Simulation summary

formula & symmetry & system & method & remark & result \\
\hline
cubic MoC & Fm-3m & - & optB86b-vdW & - & electronic density of states near the Fermi level (within about 0.2 eV) 0.640 states/eV per atom; Fermi velocity averaged over the Fermi surface 5.801 10⁵ m/s \\
NaScTe$_{2}$ & I4/mcm & under an applied pressure of 1 GPa & r2SCAN & - & volume 30 A^3/atom \\
HfWTe$_{4}$ & P2/m & - & WC & doubtful: it includes the strain energy of another functional's geometry & heat of formation -0.3 eV per atom \\
NiPt & Pm-3m & - & LDA (VWN) & doubtful: it includes the strain energy of another functional's geometry & energy relative to the P2 phase 33.73 meV per atom \\
Li$_{5}$Cl$_{4}$Br & R-3m & - & PET-OMat-S (machine-learned potential) & - & isotropic shear modulus μ (Hill approximation) 19.04 GPa; Hill Young's modulus E$_{H}$ 47.10 GPa; elastic stiffness c11 58.61 GPa; elastic stiffness c12 17.92 GPa; elastic stiffness c13 13.49 GPa; elastic stiffness c33 61.58 GPa \\
MgZnPI & - & sheet, +1% uniaxial strain in its plane, at right angles to a shortest lattice vector & PW91 & doubtful & ionization energy 3.2 eV \\
Ba$_{2}$CuSe$_{3}$ & P-6 & - & PBE+D3(BJ) & - & volume 39 A^3/atom \\
Mg$_{3}$ZnO$_{4}$ & Pm-3m & (001) plane strained biaxially by +2% & PET-OMat-S (machine-learned potential) & without LO-TO splitting & maximum zone-center phonon frequency (no LO-TO splitting) 525 cm-1 \\
Hf9MoMn3P & P63/mmc & - & PBE & - & heat of formation -0.3 eV per atom \\
SnZnSeTe & R3m & - & LDA (VWN) & - & electronic density of states near the Fermi level (within about 0.2 eV) 0.257 states/eV per atom; Fermi velocity averaged over the Fermi surface 6.529 10⁵ m/s \\
PtSb$_{4}$ & Ccce & - & r2SCAN & - & theoretical bandgap energy 0.0 eV \\
GaB$_{2}$N$_{2}$P & Cm & - & LDA & - & volume 13 A^3/atom \\